Hf2TlC (space group P63/mmc), N substituting for C, 1 in 8
functional: mBEEF
remark: doubtful: it includes the strain energy of another functional's geometry
substitutional energy: -1.37 eV

RhCuAl2 (space group Fm-3m, cubic), Pb incorporated on the Al sublattice, 1 in every 16 substituted
functional: LDA
substitutional energy: 2.82 eV